Compound & Symmetry & Case & Method & Remark & max. displacement of host atoms [Å] \\
\hline
LaCuO$_3$ & Imma & neutral oxygen self-interstitial, 40 atoms per supercell & r2SCAN meta-GGA & - & 0.394 \\
Ag9Al2Sn & P4/mmm & neutral C interstitial, 24-atom cell & r2SCAN meta-GGA & - & 0.280 \\
ordered Ga$_{1.5}$Al$_{0.5}$NSb & P1 & neutral gallium-site vacancy (site 1 of 6), 32 atoms per supercell & r2SCAN meta-GGA & - & 0.872 \\
Ti$_3$Fe & Cmcm & neutral titanium-site vacancy (15-fold site), 24 atoms per supercell & r2SCAN meta-GGA & - & 0.100 \\
Sc$_6$ReO$_{12}$ & R$\bar{3}$ & neutral helium interstitial, 38 atoms per supercell & HSE06 hybrid DFT & - & 0.077 \\
Mg$_2$Th & Fd$\bar{3}$m & neutral boron interstitial, 24 atoms per supercell & r2SCAN meta-GGA & - & 0.469 \\
KReO4 & I41/a & neutral O interstitial, 24-atom cell & r2SCAN meta-GGA & - & 0.675 \\
ordered Ge$_{1.5}$Si$_{3.5}$C & P3m1 & neutral carbon self-interstitial, 36 atoms per supercell & r2SCAN meta-GGA & doubtful: the cells may differ in a second way, such as a distortion that only some of them made, so their differences needn't come from the stated change & 1.508 \\
EuCd$_2$Sb$_2$ & P$\bar{3}$m1 & neutral cadmium self-interstitial, 30 atoms per supercell & GGA-PBEsol & - & 0.112 \\
Ca2IrO4 & Cmmm & neutral O vacancy (4-fold site), 28-atom cell & r2SCAN meta-GGA & - & 0.107 \\
Sr$_2$PtPd$_3$ & R$\bar{3}$m & neutral hydrogen interstitial, 24 atoms per supercell & r2SCAN meta-GGA & - & 0.090 \\
orthorhombic perovskite barium lead oxide & - & neutral copper interstitial, 30 atoms per supercell & r2SCAN meta-GGA & - & 0.885 \\
In$_3$Al$_4$AsSb$_6$ & R3m & neutral copper interstitial, 42 atoms per supercell & r2SCAN meta-GGA & - & 0.107 \\
Cd$_5$B$_3$O$_9$Cl & Cm & neutral cadmium self-interstitial, 36 atoms per supercell & GGA-PBEsol & - & 1.068 \\
Na$_2$Ga$_2$O$_2$SSe & Pm & neutral selenium-site vacancy, 32 atoms per supercell & HSE06 hybrid DFT & - & 0.476 \\
NbMo$_3$S$_2$Se$_6$ & P3m1 & neutral molybdenum self-interstitial, 36 atoms per supercell & r2SCAN+rVV10 & - & 1.470 \\
Sc$_3$Au$_2$CuZn$_3$ & P31m & neutral hydrogen interstitial, 27 atoms per supercell & r2SCAN meta-GGA & - & 0.151 \\
In$_4$Ga$_2$AlP$_7$ & Cm & neutral indium self-interstitial, 42 atoms per supercell & r2SCAN meta-GGA & - & 0.174 \\
La$_2$Pd$_6$BSn & C2/m & neutral lanthanum self-interstitial, 30 atoms per supercell & r2SCAN meta-GGA & - & 2.107 \\
AgCuFe$_2$O$_4$ & P$\bar{6}$m2 & neutral oxygen-site vacancy (3-fold site), 32 atoms per supercell & r2SCAN meta-GGA & - & 0.253 \\
VNbMo2O10 & P4mm & neutral C interstitial, 28-atom cell & r2SCAN meta-GGA & - & 1.067 \\
Sn$_3$Ge$_3$STe$_5$ & P1 & neutral sulfur self-interstitial, 24 atoms per supercell & GGA-PBEsol & - & 1.075 \\
YIrZn & P31m & neutral yttrium self-interstitial, 27 atoms per supercell & r2SCAN meta-GGA & doubtful: a label or description may not fit the structure that was computed & 2.483 \\
Al$_5$Ge & Cmmm & neutral boron interstitial, 36 atoms per supercell & r2SCAN meta-GGA & - & 0.165 \\
BaCaZnS3 & Cmcm & neutral Ca interstitial, 36-atom cell & r2SCAN meta-GGA & - & 0.541 \\
BaAgBi & P$\bar{6}$m2 & neutral krypton interstitial, 24 atoms per supercell & r2SCAN meta-GGA & - & 0.586 \\
ordered In$_{0.375}$Ga$_{0.125}$Al$_{0.5}$N & Pm & neutral indium self-interstitial, 32 atoms per supercell & r2SCAN meta-GGA & - & 1.461 \\
SrY$_2$Al$_9$ & R$\bar{3}$m & neutral yttrium self-interstitial, 48 atoms per supercell & r2SCAN meta-GGA & - & 1.307 \\
Y8As4PSe3 & R-3m & neutral As interstitial, 32-atom cell & r2SCAN meta-GGA & - & 1.960 \\
Ba$_3$Mg$_2$Al$_7$ & C2/m & neutral hydrogen interstitial, 36 atoms per supercell & r2SCAN meta-GGA & - & 0.111 \\
Y4AlCl5 & #2 & point defect Al_i^{0}, 30-atom supercell & r2SCAN meta-GGA & - & 1.525 \\
La$_7$Bi$_2$SbN$_2$ & I4/mmm & neutral lanthanum-site vacancy (site 1 of 3), 24 atoms per supercell & r2SCAN meta-GGA & - & 0.216 \\